Computed values

- Al at the Σ5 (001) twist boundary in face-centred cubic Cu, solute coverage of one atom per 0.64 nm²: r2SCAN (remark: only its sign was checked against measurements) effect of solute on work of separation, per solute atom, Rice-Wang (positive = cohesion-enhancing, negative = embrittling), ground-state solute site on either fracture surface 0.02 eV, work of separation with solute minus that without, per area (solute at the most stable site of either fracture surface) 0.01 J m-2
- gas-phase reaction BiMe2Et → BiMe2 + Et: ωB97M(2)//PBE0-D3(BJ) (remark: not checked against measurements) ΔH_diss(298 K) of the bond 205.7 kJ/mol
- O_i in a TaN(001)/a-SiO2/TaN(001) stack with 4.0 extra O atoms/nm², located in the electrode at a distance of 3.3 Å from interface #1, areal concentration 8.0×10¹³ cm⁻²: r2SCAN (remark: one site in one model; not checked against measurements) defect formation energy at the electrode Fermi level, referenced to O2 molecules -1.42 eV
- Hf(NMe2)4 adsorbed on Si0.5Ge0.5(100)-(2×1), with one Cl on each dimer atom, molecular adsorption, coverage 0.82 nm⁻²: r2SCAN+rVV10 (remark: not checked against measurements; one random arrangement of the alloy; at best metastable, as a reacted form is lower in r2SCAN+rVV10) adsorption energy (negative if bound) -0.70 eV